| compound | symmetry | functional | result |
|---|---|---|---|
| AgYSrBr$_6$ | P-31c | r²SCAN+rVV10 | effective mass of electrons in the (001) plane 2.3 m₀; electron effective mass along the c axis 7.0 m₀ |
| C$_7$H$_{18}$N$_2$ | Cmc2$_1$ | r²SCAN+rVV10 | electron effective mass along the c axis 0.59 m₀; m$_e$* along b 1.8 m₀; a-axis electron effective mass 28 m₀ |
| tin(IV) pyrophosphate (SnP$_2$O$_7$) | P-1 | r²SCAN | electron effective mass at 18° from [011] 0.64 m₀; effective mass of conduction electrons along a direction inclined 14° to the reciprocal lattice vector a* 0.69 m₀; electron effective mass at 13° from [01−1] 0.75 m₀ |
| Pb$_2$RaBrF$_5$ | P4/nmm | r²SCAN | effective mass of electrons in the (001) plane 0.51 m₀; electron effective mass along the c axis 0.48 m₀ |
| C$_{30}$H$_{30}$Er$_2$N$_2$O$_{16}$ | P-1 | r²SCAN+rVV10 | m$_e$* at 24° from the (010) plane normal 24 m₀ |
| ULiKTe$_3$ | Cmcm | r²SCAN+rVV10 | electron effective mass along the c axis 3.6 m₀; a-axis electron effective mass 7.7 m₀; m$_e$* along b 11 m₀ |
| NpFr$_3$F$_6$ | C2/m | r²SCAN | effective mass of conduction electrons along a direction inclined 9° to the reciprocal lattice vector a* 0.39 m₀; m$_e$* along b 0.42 m₀; effective mass m$_n$* for electrons 9° away from the c axis 0.47 m₀ |
| MgCaF$_4$ | P4/nbm | r²SCAN | effective mass of electrons in the (001) plane 0.57 m₀; electron effective mass along the c axis 0.56 m₀ |
| RbKPtC2 | P3m1 | r²SCAN | effective mass of electrons in the (001) plane 0.88 m₀; electron effective mass along the c axis 0.14 m₀ |
| PbLiKO$_3$ | P2$_1$/m | r²SCAN | m$_e$* along b 0.42 m₀; electron effective mass at 9° from [101] 0.43 m₀; electron effective mass at 9° from [10−1] 0.69 m₀ |
| C11H15ClN2O2 | P21/m | r²SCAN+rVV10 | electron mass 3° off the a-axis 4.1 m₀; m$_e$* along b 7.2 m₀; electron effective mass in a direction tilted 3 degrees from the perpendicular to the ab plane 25 m₀ |
| AlYSe$_3$ | Cmc2$_1$ | r²SCAN+rVV10 | a-axis electron effective mass 0.27 m₀; electron effective mass along the c axis 1.6 m₀; m$_e$* along b 5.1 m₀ |
| ScCe$_2$Cs$_3$S$_6$ | C2/m | r²SCAN+rVV10 | m$_e$* along b 0.63 m₀; effective mass of conduction electrons along a direction inclined 6° to the reciprocal lattice vector a* 0.65 m₀; effective mass m$_n$* for electrons 6° away from the c axis 0.73 m₀ |
| Eu$_3$Se$_2$O$_6$Cl$_2$ | C2 | r²SCAN | electron effective mass in a direction tilted 9 degrees from the perpendicular to the ab plane 1.3 m₀; electron mass 9° off the a-axis 1.5 m₀; m$_e$* along b 2.0 m₀ |
| ZnSeF | C2 | r²SCAN | electron effective mass along the c axis 0.19 m₀; electron effective mass perpendicular to the bc plane 2.0 m₀; m$_e$* along b 2.5 m₀ |
| InSrNaAs$_2$ | C2/m | r²SCAN+rVV10 | m$_e$* along b 0.093 m₀; electron effective mass in a direction tilted 16 degrees from the perpendicular to the ab plane 0.12 m₀; electron mass 16° off the a-axis 0.17 m₀ |
| BiYbCl$_6$ | C2 | r²SCAN+rVV10 | electron effective mass at 4° from [101] 39 m₀ |
| PbThF6 | P2/c | r²SCAN+rVV10 | effective mass m$_n$* for electrons 5° away from the c axis 1.2 m₀; m$_e$* along b 1.7 m₀; effective mass of conduction electrons along a direction inclined 5° to the reciprocal lattice vector a* 2.0 m₀ |
| VZnP$_2$O$_7$ | P2$_1$/c | r²SCAN+U | electron effective mass at 13° from [10−1] 0.49 m₀; m$_e$* along b 0.51 m₀; electron effective mass at 3° from [101] 0.63 m₀ |
| AuBa$_8$Sb$_5$ | I-4 | r²SCAN+rVV10 | effective mass of electrons in the (001) plane 17 m₀; electron effective mass along the c axis 0.50 m₀ |
| BiY$_2$K$_3$O$_6$ | C2/m | r²SCAN | electron effective mass at 10° from [101] 2.3 m₀; m$_e$* along b 7.8 m₀; electron effective mass at 15° from [10−1] 9.4 m₀ |
| NaCu$_2$(SO$_4$)$_2$(OH)·H$_2$O | Cm | r²SCAN | m$_e$* along b 11 m₀; electron mass 7° off the a-axis 50 m₀ |
| C$_{14}$H$_{18}$N$_2$O$_4$S | P-1 | r²SCAN+rVV10 | effective mass of conduction electrons along a direction inclined 6° to the reciprocal lattice vector a* 3.6 m₀; electron effective mass at 5° from [011] 6.7 m₀; electron effective mass at 16° from [01−1] 8.2 m₀ |
| CrBiCaO$_5$ | P2$_1$/c | r²SCAN+U | m$_e$* along b 4.2 m₀; electron effective mass at 2° from [101] 9.1 m₀; electron effective mass at 18° from [10−1] 16 m₀ |